Simulation summary

Within r2SCAN, W substituting for Ti in ramsdellite TiO2 in Pnma (1 in 8) is found to have a unit-cell edge length a of 9.496 Å, a lattice constant b of 2.969 Å, a c-axis length of 4.895 Å, a ⟨d<sub>NN</sub>⟩ (dopant site, 6-fold coordination) of 1.980 Å and a relative change in volume per atom of 1.486 %.
A neutral C vacancy (site 3 of 6) in GeSiC3 in Cm (30-atom cell, from the pure elements) was studied in OFR2 (remark: doubtful: it includes the strain energy of another functional's geometry), where its E<sub>form</sub> equals -1.49 eV.
Within PBEsol, a neutral Zn monovacancy in tetragonal Mg<sub>3</sub>Zn<sub>2</sub>Sn in P4/mmm, no. 123 (supercell of 54 atoms) (remark: doubtful) is found to have an electronic density of states near the Fermi level (within about 0.4 eV) of 0.339 states/eV per atom.
Within LDA, a neutral Ni interstitial in NiBi2O6 in Pnnm (36-atom cell, from the pure elements) (remark: doubtful: it includes the strain energy of another functional's geometry) is found to have an E<sub>form</sub> of 0.77 eV.
Within HSE06, Pd substituting for Ag in AgNCO in P21/m (1 in 8) is found to have a calculated energy of the lowest unoccupied state relative to the highest occupied state of 2.097 eV, a total magnetic moment per cell of 1 μ_B and a maximum local spin moment of 0.602 μ_B.
Cu-site Zn (next to 6 Cu, 3 Mg and 3 Sr) in trigonal SrMg<sub>3</sub>Cu<sub>8</sub> in P3m1, no. 156 (on 1 of 24 sublattice sites) was studied in mBEEF, where its electronic density of states near the Fermi level (within about 0.4 eV) equals 0.360 states/eV per atom.
Within HSE06, Hf substituting for Hg in Cu2HgSiS4 in Pmn21 (1 in 4) is found to have a calculated largest E<sub>g</sub> near the Fermi energy of 1.081 eV and a calculated energy of the lowest unoccupied state relative to the highest occupied state of 1.081 eV.
Within PBEsol, tetragonal TiNb<sub>4</sub> in I4/m, no. 87 is found to have an average volume per atom of 17.3 Å³/atom.
Within HSE06, the (0001) surface plane of trigonal Fe<sub>2</sub>Ni<sub>7</sub> in P-31m, no. 162 (18.1 Å thick film) is found to have a vacuum work function of 4.07 eV.
hexagonal RhIn<sub>2</sub> in P-62m, no. 189 was studied in HSE06 (remark: doubtful: it includes the strain energy of another functional's geometry), where its formation energy from the elements equals -0.43 eV per atom.
Within HSE06, Sn substituting for As in H2InAsO5 in P-1 (1 in 4) is found to have a calculated largest E<sub>g</sub> near the Fermi energy of 2.775 eV, a calculated energy of the lowest unoccupied state relative to the highest occupied state of 2.775 eV, a total magnetic moment per cell of 1 μ_B and a maximum local spin moment of 0.756 μ_B.
Within r2SCAN, Si-site Ag in monoclinic Cu<sub>2</sub>SiS<sub>3</sub> (on 1 of 6 sublattice sites) is found to have an energy of substitution of 2.10 eV.
Within PBEsol, the (110) surface plane of orthorhombic YAlC in Cmcm, no. 63 (16.2 Å thick film) is found to have an electronic density of states near the Fermi level (within about 0.2 eV) of 0.403 states/eV per atom.
Within r2SCAN, the (11-20) surface plane of trigonal LaZrSbO<sub>6</sub> in P312, no. 149 (8.1 Å thick film) is found to have an ionization potential (IP) of 6.89 eV.
Within PBEsol, the (10-10) surface of Ca6NiAs2 in P-62m (6.8 Å film) is found to have an E<sub>surf</sub> of 0.58 J/m^2.
orthorhombic La<sub>3</sub>Ag<sub>3</sub>Ga<sub>6</sub>AlIn<sub>2</sub> in F222, no. 22 was studied in PBEsol, where its electronic density of states near the Fermi level (within about 0.4 eV) equals 0.281 states/eV per atom and its energy relative to the composition-weighted average of LaAgGa<sub>2</sub>Al and LaAgGa<sub>2</sub>In in their I-4m2 forms equals 0.138 meV per atom.
A sheet of monoclinic HfZrTaS<sub>6</sub> in Cm, no. 8 (2 ML) was studied in HSE06+D3(BJ), where its electronic density of states near the Fermi level (within about 0.2 eV) equals 0.216 states/eV per atom.
Within PBEsol, a neutral native Sb interstitial in triclinic RbSbS<sub>2</sub> in P-1, no. 2 (32-atom cell, chemical potentials of the pure elements) is found to have an E<sub>form</sub> of 1.90 eV.
Within r2SCAN+D3(BJ)-ATM, the (110) surface plane of scrutinyite-type SnO<sub>2</sub> (3.7 Å thick film) is found to have an E<sub>surf</sub> of 1.45 J/m^2.
Within HSE12s+SOC, a sheet of trigonal Y<sub>2</sub>CI<sub>2</sub> in P-3m1, no. 164 (1L) is found to have an E<sub>vac</sub> − E<sub>CBM</sub> of 4.48 eV.
Within r2SCAN+rVV10, rhombohedral MnFe<sub>4</sub>Co<sub>3</sub> in R-3m, no. 166 is found to have an electronic density of states near the Fermi level (within about 0.4 eV) of 0.455 states/eV per atom, a spin polarization ratio near the Fermi energy of -24.75 % and a maximum local spin moment of 3.181 μ_B.
Ge-site In in natisite-type Na<sub>2</sub>TiGeO<sub>5</sub> (on 1 of 4 sublattice sites) was studied in HSE06, where its calculated largest E<sub>g</sub> near the Fermi energy equals 4.819 eV, its calculated energy of the lowest unoccupied state relative to the highest occupied state equals 0.000 eV, its total magnetic moment per cell equals 1 μ_B and its maximum local spin moment equals 0.113 μ_B.
Within BEEF-vdW, orthorhombic ordered V<sub>2</sub>Mo<sub>0.5</sub>W<sub>0.5</sub>Ni in Cmmm, no. 65 is found to have an electronic density of states near the Fermi level (within about 0.4 eV) of 1.227 states/eV per atom.
Within r2SCAN-L, rhombohedral ordered Mo<sub>1.5</sub>W<sub>1.5</sub>Si in R32, no. 155 is found to have an average volume per atom of 14.9 Å³/atom.